As measured, unstrained CaF2 (Fm-3m) has a band gap of 12.6 eV. Calculations on cubic calcium fluoride (under uniaxial strain of -0.5% in the [001] direction) with GGA-PBE yield a calculated energy band gap of 7.1 eV.
Calculations on K$_3$Ru$_2$OBr$_{10}$ in I4/mmm with GGA-PBE yield an atomic volume of 32 Å^3/atom.
With GGA-PBEsol, we obtain for NaCuHgTe$_2$ in P$\bar{4}$m2 an atomic volume of 28 Å^3/atom.
With MACE-MPA-0 (machine-learned potential), we obtain for Ba$_3$ZrSn$_2$O$_9$ in P4/mmm (remark: without LO-TO splitting) a highest Γ-point phonon frequency of 657 cm-1.